First-principles data

When B1 AgCl (+3% shear strain between [001] and [110]) is calculated with GFN1-xTB (tight binding), the E(ε) − E(0) is 0.155 meV atom⁻¹ and the shear stress component is 0.079 GPa.
We ran DFT (PBE) on 4H-Ge (+1.5% biaxial strain in the (0001) plane) and found that its E(ε) − E(0) is 4.410 meV atom⁻¹ and its avg. in-plane stress (+ = tension) is 2.004 GPa.
We ran DFT (PBEsol) on TaSi₄C₅ (R3m, #160) and found that its formation energy from the elements is -0.08 eV/atom.
We ran MACE-MPA-0+D3(BJ) (machine-learned potential) on MgSn3Zn2O6 (Pm) (-1.5% biaxial strain in the (001) plane, other dimensions held) and found that its E(ε) − E(0) is 3.326 meV atom⁻¹ and its avg. in-plane stress (+ = tension) is -2.434 GPa.